Computed values

At the r²SCAN level, aluminum on the gallium site with added hydrogen near the interface of a-Al$_2$O$_3$ on a-InGaZnO$_4$ (2.6 Å deep in a-InGaZnO$_4$, measured from interface 2) (remark: one site in one model; includes a wider rearrangement of the stack; not checked against measurements) shows an E$_b$ (positive if bound) vs. interstitial H 4.7 Å into amorphous InGaZnO$_4$, E$_F$ at the valence band maximum of amorphous InGaZnO$_4$ of -0.08 eV, an E$_B$, positive when bound, relative to interstitial H 4.7 Å deep in amorphous InGaZnO$_4$, E$_F$ at the centre of the amorphous InGaZnO$_4$ gap of -0.08 eV and a binding energy (positive if bound) relative to interstitial H 4.7 Å into the amorphous InGaZnO$_4$, Fermi level at the CBM of amorphous InGaZnO$_4$ of -0.08 eV. At the r²SCAN level, In diffusion along the Cu(111)/Si-terminated 3C-SiC(111) coincidence interface (13:9 lattice match, 13.9° rotation, strains of -1.4% and -1.4% in SiC) (remark: this method missed its lab check; an idealized interface) shows an energy of substitutional In relative to the lowest-energy In configuration there of 0.00 eV and a substitutional indium–copper vacancy pair energy relative to the most stable indium state there of 0.64 eV. According to RPBE, diffusion of the interstitial N along the Σ11 (113)[1-10] symmetric tilt grain boundary in L12 Al3Sc (remark: not checked against measurements) has a migration energy along [1-10] of 0.88 eV, a migration energy along [33-2] of 1.40 eV, a minimum migration barrier over directions, relative to the bulk value of -0.03 eV and a migration barrier in the easiest direction minus the bulk's, plus the segregation energy of -0.60 eV. At the HSE06 ΔSCF on r2SCAN+rVV10 geometries level, a C atom (bonded to 3 H and N; 2.0 Å above the adsorbate-free surface's top heavy atom; one of 2 alike) of intact adsorbed HfCp(NMe2)3 on hydroxylated anatase TiO2(001), with 4.7 terminal OH per nm² (coverage 0.78 per nm²) (remark: its lab check passed, but had no case like this; the real surface's full reconstruction is left out; at best metastable, as a reacted form is lower) shows a binding energy E$_b$ of the carbon 1s level with respect to the vacuum level of the surface without adsorbates (calibrated to one measured line) of 290.31 eV. According to r2SCAN+rVV10, the Pt(111)/w-AlN(0001)/Pt(111) capacitor in short circuit (8 cation planes thick, fcc Pt strained to fit the film, abrupt single-domain model, with 1/3 N added for each outermost cation at its top interface, polarized away from the top interface, at the interface that the polarization points away from) (remark: not checked against measurements; an electrode reconstructed) has a number of contacts per unit area between film N and electrode Pt atoms of 20.0 per nm², a shortest distance from a film nitrogen atom to an electrode platinum atom of 2.00 Å, an average N(film)–Pt(electrode) bond length of 2.09 Å, a number of contacts per unit area between film Al and electrode Pt atoms of 4.0 per nm², a shortest distance from a film aluminum atom to an electrode platinum atom of 2.85 Å and an average Al(film)–Pt(electrode) bond length of 2.85 Å. According to rev-vdW-DF2, the elementary step Ru(C2H5)Cp(CO)2* → Ru(C2H4)Cp(CO)2* + H* on the Ru(10-15) surface precovered with 8.9 NH species per nm² (1.69 nm² of surface per periodic cell) (remark: this method missed its lab check on clean surfaces' barriers) has an activation barrier relative to the adsorbed reactant of 0.79 eV and a transition-state energy referenced to the vapor-phase reactant of -0.84 eV. At the HSE level, the P-Ga pair ($\mathrm{P_{Si}}$–$\mathrm{Ga_{Si}}$) in α-quartz silicon dioxide (charge +1, spin 1/2, about C1 symmetry, nucleus: Si with 4 O at 1.59 to 1.69 Å, 1.69 Å from the atom with the most spin) (remark: HSE06, which gave the structure, may spread the hole too far; the isotropic part lacks core polarization) shows a Si-29 contact hyperfine constant of 29.2 MHz and an axial spin-dipolar term b of the ²⁹Si A-tensor (A∥ = a$_{iso}$ + 2b) of -0.64 MHz. At the GGA-PBEsol level, the band of the antisymmetric Mo-O stretch of O bonded to Mo (one mode per cell) at the reacting site after the step N-H* + MoO2Cl2 → N-MoO2Cl* + HCl on (111) surface of TiN with every site of the next N layer taken by NH (cell covering 0.9 square nanometres) (remark: an idealized termination; the product may have lower forms) shows a d$_{avg}$ of the bonds involved in the stretching mode of 1.717 Å. At the HSE level, C on Al's site next to La on Al's site in α-Al2O3 (R-3c) (in its lowest form at each charge) (remark: not checked against measurements) shows a minimum eigenvalue of the elastic dipole tensor P(q = +1), electron chemical potential at the VBM (positive for a defect that expands the host) of 25.2 eV, a median eigenvalue of P$_{ij}$ for q = +1 and E$_F$ = E$_v$ (positive = lattice expansion) of 31.0 eV and a P$_1$ in the +1 charge state for E$_F$ = E$_v$ (elastic dipole principal values ordered P$_1$ ≥ P$_2$ ≥ P$_3$, positive for dilatation of the crystal) of 39.5 eV. According to HSE06 on r2SCAN geometries, an O atom (bonded to 2 In and 2 Zn; 1.60 Å from the defect) at an O vacancy holding two H (charge +2; as one H on metal and a hydroxyl; the missing O was bonded to 3 In and 1 Zn; nearest metals Zn at 1.8 Å, In at 2.2 Å, In at 2.3 Å, In at 2.8 Å and In at 3.0 Å) in amorphous In-Zn-O with In:Zn = 1:1 (remark: such values missed their lab check; a learned potential made the glass) has a NQCC C_Q for ¹⁷O of 2.00 MHz. At the rev-vdW-DF2 on r2SCAN+rVV10 geometries level, the reaction B-N + HCl → B-Cl + H-N of one molecule with one B-N bond in a-BN with sp² hybridization (one site selected for a low-lying product, d(B–N) = 1.51 Å, ∠B–N–B = 105° and 135° involving this bond, attacked B with 3 N neighbors, leaving N with 3 B) (remark: the same calculation in r2SCAN+rVV10 missed its lab check on reaction energies; the glass is a bond-switching model; the molecule splits at another bond first) shows a ΔE$_r$ with respect to the isolated gas molecule and the empty glass host (exothermic if < 0) of -2.36 eV. According to r²SCAN, a freestanding 1.86-nm-diameter nanowire oriented along the [2-1-10] direction of hexagonal tungsten monocarbide (WC) (P-6m2) (wire stoichiometry W$_{38}$C$_{38}$, 76 atoms in the 1D unit cell) (remark: magnetic here, unlike the bulk, perhaps spuriously) has a max. site magnetic moment of 0.49 μ_B, a lowest site magnetic moment (largest moment taken as positive) of -0.34 μ_B and a sum of local magnetic moments per 76-atom cell of 0.62 μ_B. At the r²SCAN level, a Ga atom (with a share of the trapped electrons; neighbours O at 1.90, 1.90 and 1.95 Å; nearest metal Ga at 2.56 Å; 1.46 Å from the defect) at an O vacancy with one H 2.9 Å away (charge -1; as H on metal; the missing O was bonded to 3 Ga; the metals nearest to the vacant site are Ga at 1.5 Å, Ga at 1.6 Å, Ga at 2.1 Å, Ga at 3.1 Å and Ga at 3.5 Å) in amorphous Ga-Zn-O with Ga:Zn = 5:1 (remark: a learned potential made the glass; metals trap two of the electrons) shows a defect-induced increase in the s-electron population of the atom's sphere of 0.09. According to RPBE//rev-vdW-DF2, CH$_3$CH$_2$OH* → CH$_2$CH$_2$OH* + H* on EtCp-precovered Mo(110) (2.3 EtCp/nm²) (1.75 nm² of surface per periodic cell) (remark: it binds differently on the clean surface; the clean surface's cell may differ in width) has a transition-state destabilisation relative to the clean surface, both energies referenced to the gas (positive = less stable) of 0.99 eV. According to PBEsol on r2SCAN geometries, an extra Rh atom in amorphous Al3O3N (charge 0, mean over cells' lowest sites) (remark: not checked against measurements; a learned potential made the glass) has a formation energy in the Rh-rich limit (bulk Rh reference) of 3.22 eV and a solution energy relative to a free Rh atom of -3.45 eV. At the r²SCAN level, F on O's site next to Y on Zr's site in HfZrO4 (Pc) (an ordered alloy, in its lowest form at each charge) (remark: not checked against measurements) shows a relaxation volume in charge state 0 of 6.1 Å³, a slope of the defect formation energy versus biaxial strain in the (001) plane (tensile positive) for charge state 0 of -99 meV/% and a slope of defect formation energy vs. axial tensile strain, uniaxial stress in the [100] direction, q = 0 of -29 meV/%. At the optB86b-vdW on r2SCAN geometries level, interstitial Pt in trigonal divanadium nitride (V$_2$N) (P-31m) (remark: not checked against measurements) shows a Pt defect formation energy (reference: elemental bulk Pt) of 4.60 eV. According to r²SCAN, an extra H atom in amorphous Ru37Ta37N26 (in one cell, at the highest saddle of the easiest endless path, with nearby atoms Ru 1.68, Ru 1.71, Ta 1.92 Å away, without zero-point energy) (remark: not checked against measurements; for H in metallic glasses such barriers are mostly above the measured ones; a learned potential made the glass) has a per-atom activation energy of the permeation coefficient with H$_2$ gas as the reference state of 0.43 eV and an activation barrier for diffusion of 0.87 eV. According to r2SCAN+rVV10//rev-vdW-DF2, the Langmuir–Hinshelwood step Si$_2$H$_6$* + F* → SiH$_3$SiH$_2$* + HF* on F-precovered (15.7 F per nm²), Si-terminated TaSi$_2$(10-12) (1.53 nm² of surface per periodic cell) (remark: not checked against measurements; the surface itself rearranges; the layer rearranges into a lower form than its reference; it may split as it lands; the layer rearranges into a higher form than its reference, and a lower one may exist; an adsorbed state may be short-lived; the layer has a lower arrangement that the search missed; the search may have missed a lower arrangement of the layer; may include a further rebuilding of the surface) has an energy of reaction with all species adsorbed separately of 1.77 eV. At the r2SCAN+rVV10 level, (001)-oriented polar orthorhombic Hf$_{0.5}$Zr$_{0.5}$O$_2$ (space group Pca2_1) between short-circuited (110)-oriented tungsten electrodes (8 cation planes thick, ordered alloy, bcc W strained to fit the film, abrupt single-domain model, polarization counted from cubic fluorite, with Mo in place of all the outermost cations and 1 O added for each outermost cation at its top interface, polarized toward the top interface, at the interface that the polarization points away from) (remark: not checked against measurements) shows a number of contacts per unit area between film Hf and electrode W atoms of 13.9 per nm², a shortest distance from a film hafnium atom to an electrode tungsten atom of 2.94 Å and an average Hf(film)–W(electrode) bond length of 3.48 Å. According to ωB97X-D3(BJ), RhHF$_5$ + AlH$_3$ → RhH$_2$F$_4$ + AlH$_2$F (gas-phase ligand exchange) has an Al–F internuclear separation for the new bond in the second-listed product of 1.66 Å, a Mayer bond index for the Al-F bond formed in the second product of 1.08 and a Hirshfeld charge of the aluminum atom in the second product of 0.61 e. At the HSE level, the vacancy-B pair ($\mathrm{Va_{N}}$–$\mathrm{B_{Al}}$) in aluminium nitride (AlN) (charge +2, spin 1/2, about Cs symmetry, nucleus: Al with 4 N at 1.88 to 1.91 Å, 3.0 Å from the atom with the most spin, mean of 2 alike) (remark: the isotropic part lacks core polarization) shows a ²⁷Al isotropic hyperfine coupling constant of 11.4 MHz and a b(²⁷Al) = (A$_∥$ − A$_{iso}$)/2 of 0.86 MHz. According to r²SCAN, the H-decorated O vacancy close to the interface of HfSiO$_4$ on Si(001) (depth 0.4 Å into a-HfSiO$_4$ above interface 1, the upper Si(001) face) (remark: one site in one model; not checked against measurements) has a passivation reaction energy referenced to molecular H$_2$ (E$_F$ at Si mid-gap, negative = exothermic) of -0.25 eV. At the BEEF-vdW on rev-vdW-DF2 geometries level, an ordered monolayer of the carboxylic acid C13H10O2 (R-COOH → RCOO* + ½ H2, R = biphenyl-4-yl) on adsorbate-free Ir(111) surface (remark: this kind of calculation missed its lab check) shows a SAM packing density with the lowest energy per adsorbate (3.93 vs 4.49 vs 5.24) of 3.93 molecules/nm². At the HSE06 + one-dimensional multiphonon theory level, Cu replacing Ti in tetragonal strontium titanium oxide (net magnetization 0 μB (q = +1), 1 μB (q = 0)) (remark: a lower electronic state was found; depends on the cell's size; may include a distortion of the host itself; such values missed their lab check badly, and real capture can be far faster) shows a hole-capture cross section of the 0 charge state at 300 K, direct multiphonon process of 1.1e-16 cm², a hole-capture cross section of the 0 charge state at 150 K, direct multiphonon process of 8.1e-17 cm², a hole-capture cross section of the 0 charge state at 450 K, direct multiphonon process of 1.3e-16 cm², a direct multiphonon hole capture coefficient at 300 K for the defect in charge state 0 of 7e-10 cm³/s and an activation energy of the hole capture cross section near 300 K for charge state 0 of 0.01 eV. At the HSE level, an O vacancy with added H near the interface of SiO2 on Si0.75Ge0.25(001) strained to Si (5.6 Å into the amorphous SiO2 from interface 1) (remark: one site in one model; not checked against measurements) shows a H binding energy (positive if bound) relative to interstitial H 5.4 Å into amorphous SiO$_2$, Fermi level at the VBM of Si$_{0.75}$Ge$_{0.25}$ of 1.38 eV, an energy gained by binding H, relative to interstitial H 5.4 Å into a-SiO$_2$, for E$_F$ at the centre of the Si$_{0.75}$Ge$_{0.25}$ gap of 1.38 eV and a H passivation (binding) energy vs. interstitial H at 5.4 Å depth in amorphous SiO$_2$, E$_C$ − E$_F$ = 0 in Si$_{0.75}$Ge$_{0.25}$, positive if bound of 1.05 eV. At the PBEsol on HSE06 geometries level, the F-Hf pair ($\mathrm{F_{i}}$–$\mathrm{Hf_{In}}$) in bixbyite indium sesquioxide (charge state +1, total spin 1/2, In site with CN = 6 (avg. In–O 2.19 Å), point group ≈ C1) (remark: a lower, rearranged state exists) shows a spin population summed over all F atoms of 0.09 electrons, a spin population summed over all Hf atoms of -0.01 electrons, a spin population summed over all In atoms of -0.01 electrons and a spin population summed over all O atoms of 0.93 electrons. According to r2SCAN+rVV10, the reaction La-O + H2 → La-H + H-O of one molecule with one La-O bond in La$_2$O$_3$ in the amorphous state (mean of representative bonds, n = 3) (remark: this method missed its lab check on reaction energies; a learned potential made the glass; the search is unsure in glasses with a metal; many such bonds gave no path; at some sites the attacked bond doesn't fully break; the product is barely a minimum; at some sites it includes a lasting rearrangement of the glass) has a ΔE$_r$ with respect to the isolated gas molecule and the empty glass host (exothermic if < 0) of 0.60 eV. At the r2SCAN+rVV10 level, one In atom on free-standing pristine monolayer 1H-WSe$_2$, at 4% biaxial tension (remark: this method missed its lab check) shows an adsorption energy at the most stable site, relative to the isolated atom (positive = bound) of 1.40 eV, a saddle-point energy for permeation relative to the free atom of 2.29 eV, an energy change on moving one In atom from the bulk to its most stable site of 1.25 eV and a formation energy of the pass-through transition state, referenced to bulk In of 4.93 eV. According to LAK on r2SCAN geometries, a Zn atom (bonded to 4 O at 1.87 to 2.01 Å) in amorphous indium gallium zinc oxide with an atomic ratio of In:Ga:Zn = 1:1:2 (quenched structure 7, no defects) (remark: such values missed their lab check; a learned potential made the glass) has a ⁶⁷Zn NMR quadrupolar coupling parameter C_Q of -23.2 MHz. According to r²SCAN, Ta diffusion along the Ru(0001)/Ti-terminated TiN(111) coincidence interface (16:13 lattice match, 13.9° rotation, strains of 0.3% and 0.3% in TiN) (remark: this method missed its lab check; an idealized interface) has an energy of substitutional Ta relative to the lowest-energy Ta configuration there of 0.00 eV and a substitutional tantalum–ruthenium vacancy pair energy relative to the most stable tantalum state there of 1.63 eV. According to HSE, the Sb-P pair ($\mathrm{Sb_{Si}}$–$\mathrm{P_{Ge}}$) in zinc-blende SiGe (an ordered alloy, charge +1, spin 1/2, about C3v symmetry, nucleus: P with 3 Si at 2.29 Å and 1 Sb at 2.76 Å, part of the defect and with the most spin) (remark: the isotropic part lacks core polarization) has an A$_{iso}$(³¹P) of 552 MHz and a dipolar ³¹P hyperfine coupling T (A∥ = A$_{iso}$ + 2T) of 81.1 MHz.